DFT results

r²SCAN predicts that orthorhombic Mg-Ti-Pt compound Mg3TiPt4 (space group Pmma) has a calculated band gap of 0.00 eV.
HSE06 gives monoclinic rubidium lithium manganese bromide RbLiMnBr4 (space group P21/m) a calculated band gap of 4.72 eV.
r²SCAN predicts that cubic Mn-Cu-Zn compound MnCu2Zn (space group Fm-3m) has a calculated band gap of 0.00 eV.
r²SCAN gives hexagonal Ca-Pd-Al compound CaPd3Al2 (space group P6/mmm) a calculated band gap of 0.00 eV.